Computed values

scandium nickel germanide (ScNi6Ge4) in P-6m2, hexagonal, gallium-on-germanium substitution (9-fold site), substitution level 1/12 by DFT (PBEsol) -> ΔE_sub 0.19 eV
aluminum arsenide (AlAs), niobium-on-aluminum substitution, substitution level 1/27 by r2SCAN meta-GGA -> a 5.692 angstrom, mean distance between the dopant and its 4 nearest neighbours 2.550 angstrom, per-atom volume change ΔV/V0 0.698 %
TiFe2Al intermetallic in P4/mmm, tetragonal, neutral oxygen interstitial defect, 32 atoms per supercell by r2SCAN meta-GGA -> largest atomic shift in the host crystal 0.358 angstrom
Ba2IrO6 in Fm-3m, (110) surface, 8.6 Å film by HSE06 hybrid DFT (remark: doubtful: it includes the strain energy of another functional's geometry) -> surface energy per unit area 0.31 J m-2
CaI2, Br substituting for I in a sheet, 1 in 24 by HISS -> calculated largest spacing between adjacent energy levels near the Fermi level 5.567 eV, calculated occupied-unoccupied gap 5.567 eV
Sr3Pd2Sn3 intermetallic in C2/m, monoclinic, (010) surface, 7.0 Å slab by HSE06 hybrid DFT (remark: doubtful: it includes the strain energy of another functional's geometry) -> surface energy per unit area 1.02 J m-2
barium palladium tin phosphide (BaPd4SnP2) in P4/mmm, tetragonal, neutral phosphorus on the tin site, 32 atoms per supercell by vdW-DF-C09 -> D(E) averaged from about 0.4 eV below to about 0.4 eV above EF 0.573 states/eV per atom
ScPt3Al2 in P63/mmc by rMS-RPBEl -> D(E) averaged from about 0.4 eV below to about 0.4 eV above EF 0.279 states/eV per atom